Simulation summary

According to DFT (PBEsol), Al diffusion along the Σ17 (410)[001] symmetric tilt grain boundary in fcc Cu (remark: the same calculation in r2SCAN missed its lab check; may depend on the cell's width) has an Em of the substitutional Al–Cu vacancy pair along [1-40] of 1.10 eV and an Em(Al_i) along [1-40], interstitial or interstitialcy of 1.38 eV.